5-layer stack of BN in Ab Bc Ca Ac Ba stacking, bottom-up stacking notation, uppercase anions; HSE06 on r2SCAN+rVV10 geometries (remark: not checked against measurements); theoretical band-gap energy 5.34 eV
Pd_6/ML-WSe$_2$ (ML = monolayer), prior to any reaction with the substrate; HSE06+D3(BJ)//r2SCAN+rVV10 (remark: the same calculation in r2SCAN+rVV10 missed its lab check; the program warned about an electronic state); energy of the heaped or upright form less the flat-lying form 0.43 eV
second intermediate in the aqueous cleavage of the Si-O bond of Si(OSiH3)3-OSiH3 (a cluster model of SiO2) by HF with H3O⁺, 3 further explicit waters, etchant at 1 mol/L, its parts already together, associative path; at this point: adduct; ωB97M-V/SMD//B3LYP-D4; Wiberg bond index of the Si–O bond to the leaving group 0.33; IAO-derived charge of the silicon center 1.92 e; intrinsic atomic orbital (IAO) charge of the departing oxygen -0.83 e; Wiberg bond order of the new Si–F bond 0.52
gas-phase dissociative ionization e⁻ + SnMeBr3 → SnMeBr2⁺ + Br + 2 e⁻; B2GP-PLYP-D3(BJ)//ωB97X-D3(BJ) (remark: not checked against measurements); thermochemical reaction threshold ΔE(0 K) 10.73 eV
InGaZnO$_4$ (amorphous, low density, 5.24 g/cm³), In atom (neighbours O at 2.10, 2.11, 2.16 and 2.17 Å; nearest metal In at 3.15 Å; 1.96 Å from the defect) with the most spin in its sphere at an O vacancy (charge +1; the missing O was bonded to 2 In and 1 Ga; nearest metals In at 1.9 Å, In at 2.0 Å, Ga at 2.1 Å, Ga at 2.9 Å and In at 3.5 Å); LAK on r2SCAN geometries (remark: not checked against measurements; a learned potential made the glass; the isotropic part lacks core polarization; this form is never the stable one in HSE06); a$_{iso}$(¹¹⁵In) 2431 MHz; smallest-magnitude principal value of the ¹¹⁵In hyperfine tensor 2369 MHz; principal value of A(¹¹⁵In) with the second-largest magnitude 2372 MHz; principal value of A(¹¹⁵In) with the largest magnitude 2553 MHz
amorphous In-Ga-Zn-O (In:Ga:Zn = 3:1:1), In atom (with a share of the trapped electrons; neighbours O at 2.19, 2.19, 2.20 and 2.37 Å; nearest metal In at 2.85 Å; 2.05 Å from the defect) at an O vacancy (charge 0; the missing O was bonded to 4 In; nearest metals In at 1.9 Å, In at 2.0 Å, In at 2.6 Å, In at 2.6 Å and In at 3.6 Å); r2SCAN (remark: a learned potential made the glass); excess s-electron population in the atomic sphere over that of the same atom in the absence of the defect 0.11
monoclinic HfO2 in P21/c, interstitial O, charge +2; r2SCAN (remark: such values missed their lab check, which had only other elements; the frozen core may make Hf's shifts 10 to 20% too large); initial-state chemical shift of the hafnium 4f binding energy for one atom 2.3 Å from the centre of the defect, referenced to the perfect lattice 0.77 eV; initial-state chemical shift of the hafnium 4f binding energy for one atom 2.6 Å from the centre of the defect, referenced to the perfect lattice 0.45 eV; Hf 4f binding-energy shift from the defect-free crystal in the initial-state approximation (average of 2 atoms 3.0 Å from the defect center) 0.62 eV; initial-state chemical shift of the hafnium 4f binding energy for one atom 3.1 Å from the centre of the defect, referenced to the perfect lattice 0.43 eV
bare Ru(0001), reaction Hf(NO3)4 → HfN4O12* (with its ring open) at a full inhibitor layer of aniline (bound by aniline → C6H6N* + ½ H2; 1.9 per nm²), 1.57 nm² cell, gas at 10 Pa; transition-state theory on optB88-vdW//r2SCAN+rVV10 (remark: not checked against measurements; from a constrained structure, not a true saddle; with estimated vibrations); k$_B$ T² d ln k/dT for the reaction from the adsorbed state at 250 °C 0.01 eV; log10 of the rate constant from the adsorbed state in s⁻¹ at 250 °C 13.0; log10 of the reverse rate constant in s⁻¹ at 250 °C -0.7; log10 of the reaction probability per impingement at T = 250 °C 0.0
Si, cadmium interstitial, N↑ − N↓ equivalent to 1 μB at q = +1 and 0 μB at q = 0, higher-lying local minimum at q = +1; r2SCAN (remark: one charge is never the lowest (negative U); one charge would lose its carrier to a band; such energies were too low in their lab check); vertical emission energy for radiative capture of an electron by the defect in charge state +1 0.37 eV; Franck-Condon photoionization energy for hole release from charge +1 0.40 eV
cleavage of iodine from surface-bound SiHI, with SiH and I both staying adsorbed, on tetragonal MoSi$_2$(112) terminated by silicon; optB88-vdW//rev-vdW-DF2 (remark: not checked against measurements; the surface itself rearranges); ΔE of reaction with adsorbates at infinite separation -0.25 eV
TiO$_2$ in the anatase structure with Ti-site substitution of 4 Zr per 8 f.u., stress-free P21 structure, one SQS configuration, indexed on the ideal anatase cell with a ≤ b; LDA (remark: the same calculation in PBEsol on the r2SCAN+rVV10 structure missed its lab check); ε$_∞$ along a 5.63; electronic dielectric constant ε$_∞$ along b 5.63; electronic (ion-clamped) permittivity along c 5.15
amorphous SiO2 with 4.1 OH per nm², tetrakis(dimethylamido)hafnium adsorbed on a full inhibitor layer of dichlorodimethylsilane (bound by SiMe2Cl2 + H* → SiC2H6Cl* + HCl; 2.8 per nm²), less one molecule per cell,, 1.45 nm² cell, gas at 10 Pa; transition-state theory on ωB97M-V//r2SCAN+rVV10 (remark: not checked against measurements; one patch of a glass that a learned potential made; the slab has a lower form; with estimated vibrations); common logarithm of the fraction of sites occupied by the intact molecule at equilibrium at 250 °C, disregarding reactions -7.4
dissociation of adsorbed BH$_2$F into adsorbed BH$_2$ and F on Mo(111); rev-vdW-DF2 (remark: not checked against measurements); ΔE of reaction with adsorbates at infinite separation -0.61 eV
reaction Ti(CH3CH(CH3)O)2* → Ti(CH3CH(CH3)O)* + CH3CH(CH3)O* on Si-terminated C49-TiSi2(021) (axes a < c < b); optB88-vdW//rev-vdW-DF2 (remark: this method puts whole depositions too far uphill; the surface itself rearranges); ΔE of reaction with adsorbates at infinite separation -0.13 eV
aqueous conversion of [Ru(HO2)(H2O)5]³⁺ (octahedral, triplet, ligand bound by 1 O, protonated at O) to [Ru(HO2)(H2O)5]³⁺ (octahedral, singlet, ligand bound by 1 O, protonated at O), ligand, in any protonation state: peroxide; PBE0-D3(BJ)/SMD//B3LYP-D4 with no outer waters (remark: not checked against measurements; a structure keeps a stray imaginary mode; a ligand is largely a radical, so the oxidation state is only formal); ΔG°(25 °C) 23.9 kJ/mol
Ti(NMe2)4 adsorbed on amorphous Si3N4 with 4.3 NH2 and 4.3 NH per nm², 0.86 intact molecules per nm²; ωB97M-V//r2SCAN+rVV10 (remark: not checked against measurements; partly dissociated, with a bond stretched by over 18%; one small patch, and a learned potential made the glass; the surface is metastable, as it has a lower form; a bond of the surface opens); E$_{slab}$+ads − E$_{slab}$ − E$_{ads}$,free -1.25 eV